DFT results

crystal, system, theory, remark, initial-state Ga 1s core-level binding energy shift relative to the Ga average in the defect-free film [eV], "Ga 1s binding energy shift without final-state effects, relative to the same atom in the absence of the defect [eV]"
melt-quenched amorphous InGaZnO4 (quench rate 270 K/ps), "Ga atom (bonded to 4 O; 3.47 Å from the defect) at an O vacancy (charge +2; the missing O was bonded to 1 In, 1 Ga and 1 Zn; nearest metals Zn at 2.1 Å, In at 2.5 Å, Ga at 3.0 Å, Ga at 3.1 Å and Ga at 3.5 Å)", DFT-r2SCAN, "not checked against measurements; a learned potential made the glass; without the cell's charged background, about 0.2 eV higher per unit of positive charge; with the core hole its sign may differ", -0.10, -0.27